{"formula": "amorphous Al2O3 with 7.2 OH/nm²", "case": "reaction O-H* + MoCl5 → O-MoCl4* + HCl at a full inhibitor layer of ethanethiol (bound by EtSH + OH* → C2H5S* + H2O; 4.5 per nm²), 1.11 nm² of surface per supercell", "xc": "rev-vdW-DF2//r2SCAN+rVV10", "remark": "not checked against measurements; one patch of a glass that a learned potential made; the slab has a lower form", "adsorbed-product state energy with respect to the isolated reactants [eV]": -0.55, "E(separated products) − E(separated reactants) [eV]": -0.29}
{"formula": "the reaction Mo((CH3)3CN)(N(CH3)2)* → Mo((CH3)3CN)* + N(CH3)2* on Mo(321)", "xc": "r2SCAN+rVV10//rev-vdW-DF2", "remark": "this method puts whole depositions too far uphill; a ligand is bound by another atom than usual", "ΔE_r (each adsorbed species calculated separately) [eV]": -0.35}
{"formula": "conversion of *cyclo[C(CH2CH3)(O)CHCHCHCH] to *EtCp and *O on the (111) facet of Rh", "xc": "optB88-vdW//rev-vdW-DF2", "remark": "not checked against measurements", "ΔE_r (each adsorbed species calculated separately) [eV]": -1.00}
{"formula": "loss of one H from BH2OC(CF3)(CHC(CF3)(O))* to form BHOC(CF3)(CHC(CF3)(O))* and H* on copper (111)", "xc": "optB88-vdW//rev-vdW-DF2", "remark": "not checked against measurements", "ΔE_r (each adsorbed species calculated separately) [eV]": 0.10}
{"formula": "amorphous SiO2 with 4.1 OH per nm²", "case": "reaction [C4H11O2Si]* + Ru(tmm)(CO)3 → [C4H11O2Si]Ru(tmm)(CO)2* + CO (Ru(tmm)(CO)3 = tricarbonyl(trimethylenemethane)ruthenium) at a full inhibitor layer of butyltrihydroxysilane (bound by Si(nBu)(OH)3 + H* → SiC4H11O2* + H2O; 2.8 per nm²), 1.45 nm² cell", "xc": "optB88-vdW//r2SCAN+rVV10", "remark": "not checked against measurements; one patch of a glass that a learned potential made; the slab has a lower form", "adsorbed-product state energy with respect to the isolated reactants [eV]": 0.37}
{"formula": "BC(a) → B(a) + C(a) bond-breaking step on the Ru(0001) slab", "xc": "r2SCAN+rVV10//rev-vdW-DF2", "remark": "not checked against measurements", "ΔE_r (each adsorbed species calculated separately) [eV]": -0.24}
{"formula": "elementary step Al(C2H5)3* + RhF6* → Al(C2H5)3F* + RhF5* on Al/Rh-terminated RhAl(110)", "xc": "RPBE//rev-vdW-DF2", "remark": "this method puts whole depositions too far uphill; a bond is so stretched that an adsorbate may be little more than its pieces", "ΔE_r (each adsorbed species calculated separately) [eV]": -3.38}
{"formula": "amorphous Si42C10O64 cell representing H-free SiOC with 9 at.% C", "case": "reaction Si-C + NH3 → Si-NH2 + H-C of one molecule with one Si-C bond, at one bond of length 1.94 Å chosen for a low saddle-point energy, nearest neighbours 3 O and 1 C for the attacked Si and 4 Si for the leaving C (at 106°, 110° and 114° relative to the bond)", "xc": "rev-vdW-DF2 on r2SCAN+rVV10 geometries", "remark": "the same calculation in r2SCAN+rVV10 missed its lab check on reaction energies; the glass is a bond-switching model", "energy change on reaction, starting from the free gas and the gas-free glass (negative when favoured) [eV]": -0.44}
{"formula": "clean W(110)", "case": "reaction CoCp(CO)2 → C7H4CoO2* + H* (by C-H scission; CoCp(CO)2 = dicarbonyl(cyclopentadienyl)cobalt), 1.13 nm² of surface per supercell", "xc": "RPBE//r2SCAN+rVV10", "remark": "not checked against measurements", "adsorbed-product state energy with respect to the isolated reactants [eV]": -2.33}
{"formula": "surface decomposition of WO(OH)* to WO2* + H* on the Si termination of tetragonal-phase WSi2(112)", "xc": "RPBE//rev-vdW-DF2", "remark": "this method puts whole depositions too far uphill; the surface itself rearranges", "ΔE_r (each adsorbed species calculated separately) [eV]": -0.51}
{"formula": "the reaction H2O* + Cl* → HCl* + OH* on Si-terminated C54-TiSi2(111)", "xc": "r2SCAN+rVV10//rev-vdW-DF2", "remark": "not checked against measurements", "ΔE_r (each adsorbed species calculated separately) [eV]": 0.32}
{"formula": "the reaction CH3NCCH2* → CH3NCCH* + H* on Sc/Si-terminated ScSi(010) (axes c < a < b)", "xc": "RPBE//rev-vdW-DF2", "remark": "not checked against measurements", "ΔE_r (each adsorbed species calculated separately) [eV]": -0.19}
{"formula": "the reaction Ta(CH3O)2(NH)* → Ta(CH3O)2N* + H* on N-terminated ε-TaN(10-11)", "xc": "rev-vdW-DF2", "remark": "this method puts whole depositions too far uphill", "ΔE_r (each adsorbed species calculated separately) [eV]": -0.70}
{"formula": "CH2CN* dissociation to CH2* + CN* on TaSi2(10-12)-Si", "xc": "RPBE//rev-vdW-DF2", "remark": "not checked against measurements; the surface itself rearranges", "ΔE_r (each adsorbed species calculated separately) [eV]": 0.18}
{"formula": "wurtzite CoO(0001) with 5.7 bridging OH per nm² (a model of cobalt's native oxide)", "case": "reaction HfCl4 → HfCl3* + Cl* at a full inhibitor layer of acetic acid (bound by AcOH + OH* → C2H3O2* + H2O; 5.7 per nm²), less one molecule per cell,, 1.40 nm² cell", "xc": "optB88-vdW//r2SCAN+rVV10", "remark": "not checked against measurements; other bonds change too; this method nearly closes the oxide's gap", "adsorbed-product state energy with respect to the isolated reactants [eV]": -1.65}
{"formula": "Si(100)-(2×1):H with one H on each dimer atom", "case": "etch step (*Si)2SiH2 + H(g) → (*Si)SiH3 + *Si• (H• breaking the Si-Si back bond; once the site has reacted with 1 H2), periodic surface cell, 1.18 nm² in area", "xc": "RPBE//r2SCAN+rVV10", "remark": "not checked against measurements", "ΔE_rxn (separated reactants → product) [eV]": -0.95}
{"formula": "amorphous HfO2 with 6.7 OH per nm²", "case": "reaction O-H* + Ru(tmm)(CO)3 → O-Ru(CO)3(tmm·H)* (Ru(tmm)(CO)3 = tricarbonyl(trimethylenemethane)ruthenium) at a full inhibitor layer of acetylacetone (enol) (bound by Hacac + OH* → C5H7O2* + H2O; 3.3 per nm²), less one molecule per cell,, 1.19 nm² cell", "xc": "optB88-vdW//r2SCAN+rVV10", "remark": "not checked against measurements; one patch of a glass that a learned potential made", "adsorbed-product state energy with respect to the isolated reactants [eV]": 0.66}
{"formula": "a-Si3N4 (NH2: 4.3 nm⁻², NH: 4.3 nm⁻²) after Mo(cht)(CO)3(g) → Mo(cht)(CO)2(ads) + CO(g)", "case": "reaction Mo(cht)(CO)2* + H2 → Mo(cht)(CO)2(H2) (which leaves the surface), 1.16 nm² of surface per supercell", "xc": "optB88-vdW//r2SCAN+rVV10", "remark": "not checked against measurements; its edge-sharing tetrahedra may be unusually reactive; one patch of a glass that a learned potential made; the slab has a lower form", "adsorbed-product state energy with respect to the isolated reactants [eV]": 0.57, "E(separated products) − E(separated reactants) [eV]": 1.32, "ΔE_des (gaseous product) [eV]": 0.75}
{"formula": "decomposition of adsorbed Al(acac)I2 to adsorbed Al(acac)I plus one I adatom on the Al/Co termination of CoAl(110)", "case": "acac: acetylacetonate", "xc": "r2SCAN+rVV10//rev-vdW-DF2", "remark": "this method puts whole depositions too far uphill; an adsorbate has partly split; a pose with a barely broken bond is lower; the slab's lower magnetic state isn't used", "ΔE_r (each adsorbed species calculated separately) [eV]": 0.07}
{"formula": "dissociation step *CHCHCHCHCCHCHCH → *CHCHCHCHC + *CHCHCH on the Al-terminated (001) facet of theta-phase CuAl2", "xc": "optB88-vdW//rev-vdW-DF2", "remark": "not checked against measurements", "ΔE_r (each adsorbed species calculated separately) [eV]": -0.28}
{"formula": "reaction C6H6* → cyclo[CCHCHCHCHCH]* + H* on Si-terminated tetragonal MoSi2(112)", "xc": "optB88-vdW//rev-vdW-DF2", "remark": "not checked against measurements", "ΔE_r (each adsorbed species calculated separately) [eV]": -0.40}
{"formula": "reaction Ir(cyclo[CCH2CH2CHCHCH2CH2CH])* → Ir* + cyclo[CCH2CH2CHCHCH2CH2CH]* on Si-terminated IrSi(011) (axes b < a < c)", "xc": "optB88-vdW//rev-vdW-DF2", "remark": "this method puts whole depositions too far uphill", "ΔE_r (each adsorbed species calculated separately) [eV]": 1.48}
{"formula": "CH3C(CH2)CH3 transfer from adsorbed Ti(CH3C(CH2)CH3)F3 to the Al-terminated Al3Ti(110) surface to leave adsorbed TiF3", "xc": "rev-vdW-DF2", "remark": "this method puts whole depositions too far uphill", "ΔE_r (each adsorbed species calculated separately) [eV]": 0.45}
{"formula": "bare SrO-terminated tetragonal SrTiO3(001)", "case": "etch step *OH + *OH → *O + H2O(g) (H2O forming from OH and a neighbouring OH; once the site has reacted with 2 HF), periodic surface cell, 1.21 nm² in area", "xc": "RPBE//r2SCAN+rVV10", "remark": "not checked against measurements; the initial surface may have a lower form", "net reaction energy after product desorption [eV]": 1.33, "reaction energy with the adsorbed products as the final state [eV]": 0.75}
{"formula": "the reaction Mo(NH3)Cl* → Mo(NH2)Cl* + H* on Mo/N-terminated β-Mo2N(001)", "xc": "rev-vdW-DF2", "remark": "this method puts whole depositions too far uphill; the program warned about an electronic state", "ΔE_r (each adsorbed species calculated separately) [eV]": -1.02}